Calculated properties

| Formula | Space group | Case | Functional | Remark | Result |
|---|---|---|---|---|---|
| glassy InGaZnO<sub>4</sub> | - | O atom (bonded to 3 In and 1 Zn; 3.21 Å from the defect) at an O vacancy (charge 0; the missing O was bonded to 2 In, 1 Ga and 1 Zn; nearest metals In at 2.0 Å, In at 2.1 Å, Ga at 2.4 Å, Zn at 2.4 Å and In at 3.2 Å) | r2SCAN | such values missed their lab check; a learned potential made the glass | electric quadrupole coupling constant C_Q of the O-17 nucleus 1.45 MHz; electric field gradient asymmetry parameter 0.48 |
| (0001) surface of α-Al<sub>2</sub>O<sub>3</sub> with 5.1 HF per nm² adsorbed on the clean surface | - | 1.37 nm² supercell | r2SCAN+rVV10 | a rebuilt layer, which a real surface needn't reach | initial-state mean Bader charge of the surface oxygen atoms that go on to bond 1 added H -1.71 e; mean atoms-in-molecules (AIM) Bader charge after the modification for surface O having 1 added H in its coordination shell -1.50 e; average initial length of the O–Al back bonds left unbroken by the modification, for surface O atoms that bond to 1 added H 1.804 Å; mean d(O–Al) of intact back bonds, post-modification, surface O with 1 added H 1.944 Å |
| amorphous SiO<sub>2</sub> capped with amorphous HfO<sub>2</sub> | - | O atom (bonded to 1 Si at 1.59 Å and 1 Hf at 2.10 Å with an angle of 127°; 0.6 Å into the amorphous HfO2 from the interface) in a stack | HSE06 ΔSCF | atoms' shifts narrowly missed their lab check; one small model of the interface | ΔE<sub>B</sub>(O 1s) referenced to the average line position inside the a-HfO<sub>2</sub> layer 0.15 eV |
| La<sub>2</sub>O<sub>3</sub>(0001) (hexagonal, hydroxylated, 10.0 OH/nm²) | - | surface O atom (bonded to H and 2 La, and to Zr of the adsorbate; donating an H bond to O; 0.1 Å above the adsorbate-free surface's top heavy atom) beside the adsorbed product of the step O-H* + ZrCp(NMe2)3 → O-Zr(C5H5)(NMe2)2* + HNMe2, coverage = 0.83/nm2 | HSE06 ΔSCF on r2SCAN+rVV10 geometries | its lab check passed, but had no case like this; one of several forms of this termination; the surface is metastable, as it has a lower form; the substrate's O line converged slowly; the product may have lower forms; a little less sure, as it converged slowly | binding energy offset of the oxygen 1s photoemission peak from the substrate's own peak 2.56 eV |
| isolated system of one neutral gallium atom and one neutral hafnium atom | - | lowest electronic state found, unrestricted calculation | scalar-relativistic r2SCAN | - | net number of unpaired electrons at 0.8 Å 3; net number of unpaired electrons at 0.9 Å 3; net number of unpaired electrons at 1 Å 1; net number of unpaired electrons at 1.1 Å 1; net number of unpaired electrons at 1.2 Å 1; net number of unpaired electrons at 1.3 Å 1 |
| rutile tin(IV) oxide | P4<sub>2</sub>/mnm | Fe<sub>Sn</sub>, charge 0, spin 2, about D2h symmetry, nucleus: Sn with 6 O at 2.05 to 2.12 Å, 3.7 Å from the atom with the most spin, mean of 4 alike | HSE06 | the isotropic part lacks core polarization | A(¹¹⁹Sn) principal value (smallest in magnitude) -25.7 MHz; ¹¹⁹Sn HFC tensor principal value (second largest in magnitude) -26.0 MHz; largest-magnitude ¹¹⁹Sn A-tensor principal component -28.4 MHz |
| gaseous WCl4(OH) | - | name: tetrachloro(hydroxo)tungsten | ωB97M-V without VV10//ωB97X-D3(BJ) | - | net dipole moment 1.70 D |
| Co_6 cluster on the clean Ta-terminated θ-TaN(0001) surface | - | lowest-energy isomer identified, without surface reaction | r2SCAN+rVV10 | this method missed its lab check; the program warned about an electronic state; the slab's magnetism may be an artefact; the reference is hcp Co, though this method puts fcc lower | energy per atom relative to the bulk metal 0.01 eV |
| m-hafnium(IV) oxide | - | Mo<sub>i</sub>, charge -1, spin 1/2, about C1 symmetry, nucleus: Mo with 5 O at 2.12 to 2.36 Å and 3 Hf at 2.53 to 2.82 Å, part of the defect and with the most spin | PBEsol on HSE06 geometries | - | Voronoi atomic spin population ρ 0.764 electrons |
| orthorhombic Hf0.5Zr0.5O2 between W(001) electrodes with 6.0 more O per nm² | - | W atom (bonded to 2 O at 1.98 to 2.13 Å and 7 W at 2.70 to 3.27 Å; in the electrode's outer plane that the polarization points away from) in a stack | LAK ΔSCF on r2SCAN geometries | atoms' shifts narrowly missed their lab check; one small model of the interface; the stack has a lower, rebuilt form | binding energy of the tungsten 4f7/2 core level from the Fermi energy, calibrated using one experimental line 31.71 eV; W 4f core-level shift (CLS) with respect to the mean line inside the electrode 0.67 eV |
| TaNiB | Cmcm | r2SCAN-optimized geometry with lattice parameters c < a < b | PBEsol + Boltzmann transport with a constant mean free path | the same calculation in r2SCAN missed its lab check; a component's sign depends on the scattering that is assumed; so anisotropic that a polycrystal's value can lie far from the mean | ordinary low-field Hall coefficient R<sub>H</sub> for B ∥ a at 295 K (negative for electrons) 1.46 ×10⁻¹⁰ m³/C; 295 K ordinary Hall coeff. (low field, B along b, − for electrons, + for holes) 3.58 ×10⁻¹⁰ m³/C; normal Hall coefficient at 295 K in a weak magnetic field parallel to c (negative for n-type conduction) -2.20 ×10⁻¹⁰ m³/C; low-field ordinary Hall constant at 295 K, averaged over field directions (positive if hole-like) 0.947 ×10⁻¹⁰ m³/C |
| an isolated pair of neutral Fe and Au atoms | - | lowest electronic state found, head-on collision, by centre-of-mass energy | scalar-relativistic ωB97M-V | not checked against measurements | turning-point distance for a collision energy of 1000 eV 0.652 Å; turning-point distance for a collision energy of 3000 eV 0.4741 Å |
| gas-phase reaction [Sc(vinyl)3]2 → 2 Sc(vinyl)3 | - | - | ωB97M-V//PBE0-D3(BJ) | not checked against measurements | dissociation enthalpy ΔH at 298 K 168.3 kJ/mol; reaction Gibbs free energy at 298 K and 1 bar 102 kJ/mol; reaction Gibbs free energy at 500 K and 1 bar 58 kJ/mol; reaction Gibbs free energy at 700 K and 1 bar 17 kJ/mol |
| a 3-atom Rh cluster on bare AlN(10-10) | - | lowest form found, unreacted with the surface | rev-vdW-DF2 | the same calculation in r2SCAN+rVV10 missed its lab check | E<sub>b</sub> = [n E<sub>adatom</sub>/slab − E<sub>cluster</sub>/slab − (n − 1) E<sub>slab</sub>]/n 0.76 eV; E_(N−1) + E<sub>1</sub> − E<sub>N</sub> (adsorbed clusters and isolated adatom) 1.08 eV; energy per atom relative to the bulk metal 1.68 eV; average binding energy per atom of the supported cluster, free-atom reference (positive = bound) 4.44 eV |
| amorphous SiO<sub>2</sub> capped with amorphous Y<sub>2</sub>O<sub>3</sub> | - | O atom (bonded to 2 Si at 1.60 Å with an angle of 138°; 6.1 Å into the amorphous SiO2 from the interface) in a stack | HSE06 | one small model of the interface | O IAO charge (ground state) -0.91 e |
| crystalline silicon (Fd-3m) with 9.2×10²⁰ cm⁻³ of aluminum impurities occupying 1.85% of the lattice sites | - | neutral dopants arranged periodically, fixed undoped r2SCAN cell, without spin-orbit interaction | LAK on r2SCAN geometries | not checked against measurements | ΔE<sub>V</sub> on doping (host-core aligned) 0.178 eV; unfolded spectral weight of the valence band maximum 87 %; percentage contribution of aluminum to the valence band maximum (VBM) 5.3 %; shift of the conduction band minimum on doping, referenced to the host atomic cores 0.066 eV; remaining spectral weight at the bottom of the conduction band 99 %; Al character of the CBM 1.2 % |